Calculated properties

formation of CH3C(O)CHC(CH2)O* + OH* from acac* + O* on the Ru(10-15) facet, acac: acetylacetonate by optB88-vdW//rev-vdW-DF2 (remark: not checked against measurements) -> ΔE_rxn (species adsorbed separately) 0.11 eV
4H-carborundum, B-for-C substitution (BC), 4H, C(k) site, neutral charge state, 1 unpaired electron, defect concentration 1 × 10²⁰ cm⁻³, directionally averaged by HSE06 (partly with r2SCAN force constants) + T-matrix and Boltzmann transport (remark: the same calculation in r2SCAN missed its lab check; leaves out scattering by the defect's spin or reorientation; rough, as its electronic state depends on the k-points; the force constants are rough) -> lattice thermal conductivity at 300 K with a boundary scattering length of 20 nm 25.7 W m-1 K-1, lattice thermal conductivity at 300 K with a boundary scattering length of 100 nm 53.9 W m-1 K-1, lattice thermal conductivity at 300 K with a boundary scattering length of 1000 nm 91.1 W m-1 K-1